Calculated properties

Crystal; Space group; Case; Theory; Remark; Result
TaAu5; C2/m; (110) surface, 5.6 Å film; HSE06 hybrid DFT; -; work function 4.79 eV
La2Ni2O5; #84; -; TM; -; E_form -2.39 eV atom⁻¹
Cs2NaScH6; -; (110) slab, roughly 9 angstroms thick; HSEsol; -; E_vac − E_CBM 1.85 eV
Ti2Cr2CN3; #166; -; MS-B86bl; -; "near-Fermi-level density of states (DOS, window half-width ≈ 0.4 eV) 0.502 states/eV per atom; spin polarisation near the Fermi level 36.85 %; maximum atom-resolved spin moment 2.436 Bohr magnetons"
(010) Cs2AgCl7 surface; #139; 3.8 Å thick; DFT (PBEsol); -; specific surface energy 0.12 J/m²
Zr2BiAs; P63/mmc; Mg substituting for Bi, 1 in 8; r2SCAN meta-GGA; -; "a-axis lattice constant 3.932 Å; lattice constant c 13.80 Å; average distance from the dopant site to its 6 nearest neighbors 3.114 Å; change in average atomic volume -0.131 %"
Cu2SiSe3; #36; -; PET-OMAD-S (machine-learned potential); -; elastic Debye temperature θD 285.8 K
Au8Cu6InGa; #65; -; SevenNet-l3i5 (machine-learned potential); doubtful: it relaxed to a cell whose proportions differ from the given one's by over 8%; "Voigt–Reuss–Hill shear modulus 18.58 GPa; polycrystalline Young's modulus (Hill) 53.09 GPa; highest phonon frequency at q = 0 for the cell used in the calculation 168.8 1/cm; Au4Cu3In–Au4Cu3Ga mixing energy (I4/mmm endmembers as reference) -3.378 meV per atom; Poisson's ratio (Hill) 0.429; polycrystalline longitudinal sound velocity 3.259 km s⁻¹"
Pd2Au2AgCu2; C2/m; (001) surface, 5.9 Å film; r2SCAN meta-GGA; doubtful; near-Fermi-level density of states (DOS, window half-width ≈ 0.2 eV) 0.303 states/eV per atom
Sn2Ge2Si3; #8; neutral Sn vacancy (next to 3 Ge and 1 Sn), 42-atom simulation cell, with respect to the elemental phases; r2SCAN meta-GGA; doubtful; E_f 2.07 eV
(110) Pb4SSe2Te surface; #123; 12.3 Å thick; HISS+SOC; -; E_vac − E_CBM 3.73 eV
(11-20) NaLi2LaP2 surface; #164; 6.4 Å thick; HSE12; -; E_vac − E_CBM 2.60 eV
(010) BiInSe3 surface; #62; 8.2 Å thick; r2SCAN meta-GGA; -; E_vac − E_CBM 4.28 eV
Ta7VCr2Rh2; #8; -; PET-OMat-S (machine-learned potential); -; bulk elastic modulus 211 GPa
Sn4PtS2Se8; P3m1; neutral Se vacancy (site 7 of 8), 45-atom cell; HSE06 hybrid DFT; -; "calculated width of the largest electronic gap close to EF 0.663 eV; calculated gap between the highest occupied and lowest unoccupied levels 0.663 eV; net magnetic moment of the simulation cell (spin only) 0.000 Bohr magnetons; maximum atom-resolved spin moment 0.000 Bohr magnetons"
(10-10) VGaO3 surface; #194; 5.5 Å thick; r2SCAN meta-GGA; -; net magnetic moment μ 0.40 μB per atom
strontium tetraborate; #31; Ge dopant on a B site (site 2 of 2), substitution level 1/16; WC; -; "net magnetic moment of the simulation cell (spin only) 1 Bohr magnetons; maximum atom-resolved spin moment 0.403 Bohr magnetons"
(10-10) ZrIrP surface; #189; 11.0 Å thick; rev-vdW-DF2; doubtful: it includes the strain energy of another functional's geometry; specific surface energy 2.37 J/m²
(100) SrMgHfPt2 surface; #119; 6.5 Å thick; r2SCAN meta-GGA; -; "average nearest-neighbor distance 2.740 Å; vertical distance between the film's topmost and bottommost nuclei 4.514 Å; minimum distance between any two atoms 2.564 Å"
MnSbS2Cl; #62; Te dopant on a S site (5-fold site), substitution level 1/16; revPBE0; not the ground state; "calculated width of the largest electronic gap close to EF 2.623 eV; calculated gap between the highest occupied and lowest unoccupied levels 2.623 eV; net magnetic moment of the simulation cell (spin only) 40 Bohr magnetons; maximum atom-resolved spin moment 4.599 Bohr magnetons"
InGa2As2Sb; #119; -; HSE06 hybrid DFT; -; "calculated Eg^dir 0.430 eV; harmonic mean of the directional hole effective masses 0.074 m_0"
PtAl4Ge; -; (101) slab, thickness ≈ 14 Å, indices referred to the ordered cell, In substituted for the outermost Al; DFT (PBEsol); -; "average nearest-neighbor distance 2.562 Å; geometric thickness (center to center of the outermost atoms) 13.23 Å; substituent–host nearest-neighbor distance in the film 2.769 Å"
(010) Ga3AlN2As2 surface; #8; 5.3 Å thick; r2SCAN+SOC; doubtful: it includes the strain energy of another functional's geometry; specific surface energy 0.42 J/m²
RuRh3; P63/mmc; (10-10) surface, 9.3 Å film; HISS; doubtful: it includes the strain energy of another functional's geometry; specific surface energy 2.38 J/m²